1. ScAuGe (space group F-43m): PET-OMat-S+D3(BJ) (machine-learned potential) mean phonon thermal conductivity κ<sub>ph</sub> at a temperature of 300 K 12.98 W/m-K, lattice thermal conductivity (κ<sub>xx</sub> + κ<sub>yy</sub> + κ<sub>zz</sub>)/3 at room temperature with one isotope per element 13.07 W/m-K
2. 3C-carborundum (space group F-43m, cubic), uniaxially strained by +2% along [110], zero transverse strain: GFN1-xTB (tight binding) directional harmonic mean hole mass ⟨1/m<sub>h</sub>*⟩⁻¹ 0.729 m_e, E<sub>strained</sub> − E<sub>unstrained</sub> 5.641 meV per atom, applied uniaxial stress (σ > 0 for tension) 7.901 GPa; vs measured: unstrained SiC (3C, F-43m): hole mass = 0.45 m_e